Computed values

Q: What does PBEsol on rescaled r2SCAN geometries give for the O_i–S_Mo defect pair in Mo in Im-3m (108-site cell, 2.39 Å separation, no common host neighbours, O with 5 Mo neighbours) (remark: not checked against measurements; the interaction reaches far, so further shells and periodic images may matter)?
A: The binding energy Eb (positive values indicate an attractive interaction) is 1.684 eV.

Task: estimate the PBEsol on rescaled r2SCAN geometries result for the H_i–S_Ru defect pair in Ru in P6_3/mmc (96 atoms in the defect-free supercell) (remark: not checked against measurements).
Answer: binding energy of the lowest-energy configuration found (positive = attractive) 0.217 eV

Q: What does r2SCAN give for interstitial O paired with Ti substituting for Co in Co in Fm-3m (108-site supercell, 3.96 Å separation, 1 shared host neighbour, O coordinated by 6 Co, antiparallel moments) (remark: not checked against measurements; r2SCAN overstates cobalt's moment)?
A: The binding energy Eb (positive values indicate an attractive interaction) is -0.020 eV.

Task: estimate the r2SCAN result for interstitial N paired with Ni substituting for Cu in Cu in Fm-3m (cell with 108 lattice sites, defect–defect distance 3.14 Å, 3 bridging host atoms, N 6-fold coordinated to Cu) (remark: not checked against measurements).
Answer: binding energy Eb (positive values indicate an attractive interaction) -0.066 eV